Calculated properties

## (100) Pb3S2Se surface (C2/m), 12.9-Å-thick slab
DFT-PBEsol results
VBM depth below vacuum: 4.48 eV

## (11-20) NbAlN2 surface (P-3m1), 5.8-Å-thick slab
DFT-PBEsol results
vacuum work function: 3.53 eV

## B1 InN
DFT-PBEsol results
a-axis lattice constant: 4.641 Å

## TiS2 (P-3m1), isolated sheet, 1 monolayer
WC results
remark: doubtful
DOS within ~0.2 eV of EF: 0.163 states/eV per atom

## (010) ZrMo2N3 surface (Cmc21), 7.5-Å-thick slab
DFT-PBEsol results
calculated electronic band gap: 0.00 eV

## HfZrSeS3O2, sheet
DFT-PBE results
remark: doubtful: the cell and its end members may not have kept one structure
enthalpy of mixing from the two-dimensional end members HfZrSeS5 and HfZrSeO5 of the same structure type: 149.8 meV per atom

## K2Sn2O3 (I213), neutral O vacancy, 28-atom cell, from the pure elements
DFT-PBEsol results
defect formation enthalpy ΔHf: 4.02 eV

## Li2TaNbO6 (R3)
DFT-PBEsol results
ΔEf: -2.73 eV per atom

## Ta2VCo6Ni3 (R3m)
WC results
DOS within ~0.4 eV of EF: 0.865 states/eV per atom
spin polarization ratio near the Fermi energy: -11.38 %
maximum local spin moment: 0.272 μ_B

## SrAl2Si2 (P-3m1), (11-20) surface, 4.2 Å film
DFT-PBE results
surface energy per unit area: 0.77 J m⁻²

## (001) Y2Al3As2 surface (C2/m), 14.0-Å-thick slab
DFT-PBEsol results
⟨dNN⟩: 2.728 Å
z_max − z_min of the slab's atomic positions: 12.16 Å
shortest nearest-neighbor distance: 2.597 Å

## BaPd2SbBi (Pmm2)
DFT-PBE results
mean atomic volume: 26.1 Å3/atom

## delafossite PdCoO2, neutral missing cobalt atom, 28-site supercell, all Δμ = 0 relative to the elemental phases
DFT-PBEsol results
defect formation enthalpy ΔHf: 3.00 eV

## (10-10) GeTe surface (P63/mmc), 18.4-Å-thick slab
DFT-r2SCAN results
vacuum work function: 4.46 eV
experiment: GeTe (R3m): work function = 4.8 eV (2e+20 carriers per cm³, p-type, from Al-Al2O3-GeTe junction, tunnelling)

## (100) WMoN2 surface (Imm2), 8.5-Å-thick slab
MACE-MPA-0 (machine-learned potential) results
surface energy per unit area: 2.15 J m⁻²

## MgZnSi2N4 (P21), neutral missing nitrogen atom (site 1 of 4), 32-site supercell, all Δμ = 0 relative to the elemental phases
SevenNet-l3i5 (machine-learned potential) results
defect formation enthalpy ΔHf: 5.45 eV

## BiSbTe3, isolated sheet
DFT-HSE06 results
VBM depth below vacuum: 5.40 eV

## (0001) α-quartz SiO2 surface, 9.2-Å-thick slab
DFT-PBEsol results
calculated electronic band gap: 3.90 eV
experiment: bulk SiO2 (quartz, P3121): band gap = 9.0 eV (approximate)

## orthorhombic FeS2, neutral sulfur on the iron site, 24-atom host supercell, S-rich regime
MACE-MPA-0+D3(BJ) (machine-learned potential) results
defect formation enthalpy ΔHf: 2.25 eV

## Al3As2Sb (P3m1)
DFT-PBE results
a-axis lattice constant: 4.171 Å
c: 10.23 Å
crystal density: 3.797 g/cc
⟨dNN⟩: 2.515 Å
shortest nearest-neighbor distance: 2.483 Å

## Ge3Si3N8 (Cc), germanium-site vanadium (site 2 of 3), 1 of 6 replaced
DFT-PBE results
calculated widest gap in the density of states around EF: 1.498 eV
calculated energy gap between occupied and unoccupied states: 0.048 eV

## (11-20) InGaMgO4 surface (R3m), 8.3-Å-thick slab
MACE-MPA-0 (machine-learned potential) results
surface energy per unit area: 1.08 J m⁻²

## (0001) β-Si3N4 surface, 5.9-Å-thick slab
RPBE results
calculated electronic band gap: 2.23 eV
experiment: bulk Si3N4 (amorphous): band gap = 5.0 eV (298 K)

## NbWMo, (010) film, about 9 Å thick (on the ordered crystal's own axes)
DFT-PBE results
vacuum work function: 4.52 eV